clean (100) surface of TiN, surface Ti atom (bonded to 5 N, and to O of the adsorbate; 0.2 Å above the adsorbate-free surface's top heavy atom) beside the adsorbed product of the step MoO2Cl2 → MoO2Cl* + Cl*, coverage 0.86 per nm² | r2SCAN ΔSCF on r2SCAN+rVV10 geometries (remark: its lab check passed, but had no case like this; the product may have lower forms) | Ti 2p3/2 core-level shift with respect to the substrate line 0.64 eV | initial-state contribution to the Ti 2p3/2 core-level shift relative to the substrate peak 0.51 eV | final-state component of the Ti 2p3/2 CLS (referenced to the substrate line) 0.13 eV
bare C54-TiSi2(001), surface Ti atom (bonded to 6 Si, and to O and C of the adsorbate; level with the adsorbate-free surface's top heavy atom) beside reacted CoCp(CO)2 (split into C5H5Co (on Si and Ti), CO (on Ti) and CO (on Si and Ti)), coverage 0.64 per nm² | RPBE ΔSCF on r2SCAN+rVV10 geometries (remark: its lab check passed, but had no case like this; the thin slab distorts; the surface is metastable, as it has a lower form; other products may be lower) | Ti 2p3/2 core-level shift with respect to the substrate line 0.61 eV